We ran HSE06@PBE on a (0001) slab of low quartz (silica) (film thickness 12.7 Å) and found that its electron affinity is 4.0 eV. Experiment gives SiO2 (amorphous) an electron affinity of 0.9 eV (300 K, approximate).
We ran DFT (PBE) on a (001) slab of rutile tin dioxide [P42/mnm] (film thickness 4.9 Å) and found that its electron affinity is 5.7 eV. Experiment gives SnO2 (P42/mnm) an electron affinity of 5 eV.
We ran r2SCAN meta-GGA on a (110) slab of LaSO [Cmce] (film thickness 5.4 Å) and found that its electron affinity is 1.7 eV.
When a (110) slab of magnesium oxide (film thickness 22.5 Å) is calculated with DFT (PBE), the electron affinity is 2.5 eV. In the lab, MgO (Fm-3m) shows an electron affinity of 1.2 eV.
We ran PBE+D3(BJ) on a sheet of In2TeSe [Cm] (1 layer) (remark: doubtful) and found that its electron affinity is 4.1 eV.
We ran WC on a (010) slab of CdHgZnTe3 [Imm2] (film thickness 6.7 Å) and found that its electron affinity is 3.6 eV.
We ran HSE06@PBE on a two-dimensional (2D) nanosheet of Zr3Cl2F4 and found that its electron affinity is 2.4 eV.
We ran PBE+D3(BJ) on a sheet of Sn3Se2S4 [P-1] (2 layers) and found that its electron affinity is 5.2 eV.
We ran DFT-LDA on a two-dimensional (2D) nanosheet of 3R-molybdenum diselenide [R3m] (N = 3 layers) (remark: doubtful) and found that its electron affinity is 4.1 eV.
When a two-dimensional (2D) nanosheet of WMoS2Se2 [Cm] (1L) is calculated with r2SCAN meta-GGA, the electron affinity is 4.0 eV.
When a (110) film of InSb (about 12 Å thick, with P for the outermost Sb) is calculated with r2SCAN meta-GGA, the electron affinity is 4.5 eV.
When a two-dimensional (2D) nanosheet of tin diselenide (in-plane strain ε_xx = ε_yy = +1.5%) is calculated with DFT (PBEsol), the electron affinity is 5.3 eV.
When a (110) slab of indium nitride [F-43m] (film thickness 3.5 Å) is calculated with DFT (PBE), the electron affinity is 4.2 eV. Measurements on InN (P63mc) find an electron affinity of 5.8 eV (approximate).
When a two-dimensional (2D) nanosheet of Ga4Te2SeS [Pm] (N = 2 layers) is calculated with DFT (PBE) (remark: doubtful), the electron affinity is 4.3 eV.
When a (100) slab of strontium chloride [Pnnm] (film thickness 9.9 Å) is calculated with r2SCAN meta-GGA, the electron affinity is 2.0 eV.
When a (100) slab of thorium oxyselenide [P4/nmm] (film thickness 6.0 Å) is calculated with DFT-LDA, the electron affinity is 3.1 eV.
We ran HSE06 hybrid DFT on a two-dimensional (2D) nanosheet of antimony(III) telluride [R-3m] (N = 3 layers) and found that its electron affinity is 4.3 eV.
We ran DFT (PBEsol) on a (001) slab of orthorhombic NaO4Cl (film thickness 14.2 Å) and found that its electron affinity is 2.1 eV.
When a (100) slab of Cd3SSe2 [Imm2] (film thickness 6.5 Å) is calculated with DFT (PBE), the electron affinity is 4.2 eV.
We ran r2SCAN meta-GGA on a (10-10) slab of Ga6AsP2Sb3 [P31m] (film thickness 18.7 Å) and found that its electron affinity is 4.2 eV.
When a (110) slab of c-boron phosphide (film thickness 6.4 Å) is calculated with WC, the electron affinity is 5.0 eV.
We ran r2SCAN+rVV10 on a two-dimensional (2D) nanosheet of GeSb2S2Te2 [R3m] (1L) (remark: doubtful) and found that its electron affinity is 5.0 eV.
When a (11-20) slab of gallium phosphide (around 8 angstroms thick, outermost phosphorus swapped out for arsenic) is calculated with PBE+D3, the electron affinity is 3.6 eV.
We ran r2SCAN meta-GGA on a two-dimensional (2D) nanosheet of MoSeTe [P-3m1] (1L) (remark: doubtful) and found that its electron affinity is 3.6 eV.
We ran PBE+D3(BJ) on a (11-20) slab of GaAlP2 [P3m1] (film thickness 3.9 Å) and found that its electron affinity is 3.8 eV.
We ran rev-vdW-DF2 on a two-dimensional (2D) nanosheet of lead selenide [Cmcm] (N = 4 layers) and found that its electron affinity is 3.7 eV. As measured, PbSe (Fm-3m) has an electron affinity of 4.2 eV.
We ran DFT-LDA on a two-dimensional (2D) nanosheet of Ga6Te3Se2S (remark: doubtful) and found that its electron affinity is 3.9 eV.
We ran WC on a two-dimensional (2D) nanosheet of Hf2TiS6 [C2/m] (1L) and found that its electron affinity is 5.6 eV.
When a (110) slab of chalcopyrite-type CuPN2 (film thickness 7.7 Å) is calculated with r2SCAN meta-GGA, the electron affinity is 4.1 eV.
When a two-dimensional (2D) nanosheet of ScSnSbTe4 [R3m] (1L) is calculated with LAK (remark: doubtful), the electron affinity is 3.7 eV.
When a (11-20) slab of SnGe3 [R3m] (4.2-Å-thick slab passivated with hydrogen) is calculated with DFT (PBE), the electron affinity is 3.2 eV.
When a (010) slab of cadmium antimonide [Pbca] (film thickness 12.4 Å) is calculated with r2SCAN meta-GGA, the electron affinity is 3.9 eV.